r2SCAN+rVV10 run on SrGe2Br6 (space group C2/m) (remark: without LO-TO splitting) finished: maximum zone-center phonon frequency (no LO-TO splitting) = 183 cm⁻¹
PBEsol run on CaPtFeSi2 (space group #119) finished: elastic stiffness coefficient c33 = 223.0 GPa, elastic stiffness coefficient c44 = 83.25 GPa, Hill-averaged Poisson ratio = 0.241, longitudinal wave velocity of the polycrystalline aggregate = 5.813 km/s, transverse sound velocity vt of the polycrystalline aggregate = 3.396 km/s, elastic-constant Debye temperature TD = 446.9 K
AM05 run on Rb2RuO2Cl4 (space group #139) finished: enthalpy of formation = -1.36 eV per atom
LDA run on BeAg2SnS4 (space group I-42m) finished: Voigt–Reuss–Hill shear modulus = 23.64 GPa, VRH Young's modulus = 64.39 GPa, elastic stiffness coefficient c11 = 90.78 GPa, elastic stiffness coefficient c12 = 66.78 GPa, elastic stiffness coefficient c13 = 68.93 GPa
PBEsol run on Cd2AsBr (space group #122) finished: lowest q = 0 optical phonon frequency ν_opt (minus sign if imaginary) = 28.82 cm⁻¹
MS-B86bl run on CdCuAg4 (space group #12) (remark: doubtful: it includes the strain energy of another functional's geometry) finished: enthalpy of formation = 0.02 eV per atom
PET-OMat-S (machine-learned potential) run on MgSn2WO6 (space group #146) (remark: doubtful) finished: lowest q = 0 optical phonon frequency ν_opt (minus sign if imaginary) = 27.43 cm⁻¹
M06-2X run on GaAl6P7 (space group R3m) finished: computed Eg (direct) = 5.389 eV